Computed values

crystal	symmetry	method	result
apatite-type Ca5V3O12Cl	-	r²SCAN	E_g (r2SCAN, no SOC) 4.24 eV
RbBePaSe4	P21/m	r2SCAN+rVV10	mean Bader effective charge Q_B of Rb 0.83 e; mean Bader effective charge Q_B of Be 1.62 e; mean Bader effective charge Q_B of Pa 2.18 e; mean Bader effective charge Q_B of Se -1.16 e
Fe5NiIr4	P4/mmm	r²SCAN	mean atoms-in-molecules (AIM) basin volume for Fe 9.6 Å3; mean atoms-in-molecules (AIM) basin volume for Ni 12.3 Å3; mean atoms-in-molecules (AIM) basin volume for Ir 17.4 Å3
Sc4Ni2In5	P2/m	r²SCAN	single-crystal elastic constant C46 1.3 GPa
monoclinic Cs5KH6	C2/m, no. 12	r²SCAN	E_g (r2SCAN, no SOC) 2.70 eV
tetragonal Zr6FeZn	I4/mmm, no. 139	r²SCAN	Zr 4d projected DOS at the Fermi level (states/eV per Zr atom) 0.72; Fe 3d projected DOS at the Fermi level (states/eV per Fe atom) 0.57; Zn 3d projected DOS at the Fermi level (states/eV per Zn atom) 0.010
monoclinic Sr2(PO4)I	P2_1/c, no. 14	r²SCAN	minimum P–O interatomic distance 1.53 Å; minimum Sr–O interatomic distance 2.47 Å; minimum Sr–I interatomic distance 3.43 Å
rhombohedral Ca3Pd8Au	R3m, no. 160	r²SCAN	electronic density of states at the Fermi level N(E_F) 0.59 per eV per atom
orthorhombic TlAgPaTe3	Cmcm, no. 63	r2SCAN+rVV10	electron effective mass along the a axis 2.5 mₑ; b-axis electron effective mass 4.0 mₑ; effective electron mass in the c direction 9.6 mₑ
CoVS3	P21/m	r2SCAN+rVV10	DOS effective mass m_d* of the conduction band 7.1 mₑ; effective conduction band density of states (300 K) 4.8e+20 cm⁻³; CB1–CB2 separation within the CBM spin channel 0.05 eV; hole effective mass 1.3 mₑ; valence-band density-of-states effective mass 2.6 mₑ; effective DOS N_v (T = 300 K) 1.1e+20 cm⁻³
orthorhombic Cd(SH)Cl	Pmn2_1, no. 31	r²SCAN	m_e* 0.33 mₑ
orthorhombic BaPtS2	Cmcm, no. 63	r2SCAN+rVV10	splitting of the top two valence bands 0.68 eV
monoclinic TlSrVS4	P2_1/m, no. 11	HSE06	calculated E_gap 2.4 eV
tetragonal Sc2RuSnC	P4/mmm, no. 123	r²SCAN	B_0 137 GPa
Hf2RuB2	P4/mbm	r²SCAN	abs. cross section per particle volume (small sphere in water, 400–700 nm) 11 μm²/μm³; abs. cross section per particle volume (small sphere in water, 700–1350 nm) 3.1 μm²/μm³
orthorhombic PrAsS	Pnma, no. 62	r²SCAN	solar-weighted absorptance of an optically thick sample 60 %; luminous transmittance T_lum for a 10 nm thin film 33 %; hyperbolic spectral bandwidth Δ(ħω) 0.00 eV; interband ε_2 averaged over 800–2500 nm 12
monoclinic Y2Au4Zn	C2/m, no. 12	r²SCAN	calculated E_gap 0.0 eV
orthorhombic La2RhIrGe4	Amm2, no. 38	r²SCAN	optical reflectivity R at 450 nm 41 %; optical reflectivity R at 550 nm 45 %; optical reflectivity R at 633 nm 48 %; optical reflectivity R at 650 nm 50 %
rhombohedral Sc4MgIr3	R-3m, no. 166	r²SCAN	Sc 3d projected DOS at the Fermi level (states/eV per Sc atom) 0.27; Ir 5d projected DOS at the Fermi level (states/eV per Ir atom) 0.11
C4H12Br4CuN2	C2/c	r2SCAN+rVV10 shifted to the HSE06 gap	n (E ∥ b, λ = 589 nm) 1.92; n_a(589 nm) 2.13; RI (λ = 589 nm, ⊥ ab plane) 2.33
orthorhombic VCrNiIr	Pmmm, no. 47	r²SCAN	ε_2 at 3 eV excluding the intraband (Drude) term 26; ε_2 at 5 eV excluding the intraband (Drude) term 7.9
monoclinic Ba2LaRuO6	C2/m, no. 12	r²SCAN	net spin moment 0.0 μB/atom
orthorhombic ZrAl	Pbcm, no. 57	r²SCAN	Zr 4d PDOS per atom integrated over occupied states 3.1; centroid of the occupied Zr 4d PDOS (E_F = 0) -1.55 eV; Al 3p PDOS per atom integrated over occupied states 2.3; centroid of the occupied Al 3p PDOS (E_F = 0) -2.33 eV
LuAgSi	P-62m	r²SCAN	bare Drude plasma energy 1.57 eV; smallest eigenvalue of the unscreened plasma frequency tensor 1.24 eV; energy of the lowest-lying plasmon 15.54 eV; solar-weighted absorptance of an optically thick sample 50 %; luminous transmittance T_lum for a 10 nm thin film 25 %; hyperbolic spectral bandwidth Δ(ħω) 0.00 eV
tetragonal BaTa4O6	P4/mmm, no. 123	r²SCAN	interband ε_2 averaged over 800–2500 nm 4.7
cubic Cs2AgLuBr6	Fm-3m, no. 225	r2SCAN+rVV10	mean Bader effective charge Q_B of Cs 0.87 e; mean Bader effective charge Q_B of Ag 0.57 e; mean Bader effective charge Q_B of Lu 2.02 e; mean Bader effective charge Q_B of Br -0.72 e
monoclinic Ca2NiRhO6	C2/m, no. 12	r2SCAN+U	single-crystal elastic constant C11 244 GPa; single-crystal elastic constant C12 89.7 GPa; single-crystal elastic constant C13 126 GPa; single-crystal elastic constant C22 232 GPa; single-crystal elastic constant C23 105 GPa; single-crystal elastic constant C33 248 GPa
monoclinic Sr5Ir2Zn5	C2/m, no. 12	r²SCAN	V/N 27 Å3/atom
Ta3W	P2/m	r²SCAN	Ta 5d PDOS per atom integrated over occupied states 4.0; centroid of the occupied Ta 5d PDOS (E_F = 0) -1.90 eV; W 5d PDOS per atom integrated over occupied states 5.0; centroid of the occupied W 5d PDOS (E_F = 0) -2.06 eV
monoclinic K4Ba2SnP4	Cc, no. 9	r2SCAN+rVV10 shifted to the HSE06 gap	zero-frequency electronic refractive index 2.52; electronic contribution to the dielectric constant 6.36; 589 nm refractive index 2.89; Δn (long-wavelength limit) 0.077; birefringence value (Δn) at λ = 589 nm 0.112; absorption threshold for vertical transitions at α = 1 μm⁻¹ 1.61 eV
orthorhombic C7H6Cl3NO	P2_12_12_1, no. 19	r2SCAN+rVV10	N 2p PDOS per atom integrated over occupied states 3.1; occupied N 2p band center relative to the valence band maximum -5.26 eV; Cl 3p PDOS per atom integrated over occupied states 5.0; occupied Cl 3p band center relative to the valence band maximum -3.16 eV
NiPt3O8	R-3m	r2SCAN+rVV10	single-crystal elastic constant C11 364 GPa; single-crystal elastic constant C12 105 GPa; single-crystal elastic constant C13 32.9 GPa; single-crystal elastic constant C33 58.1 GPa; single-crystal elastic constant C44 15.5 GPa; single-crystal elastic constant C14 3.4 GPa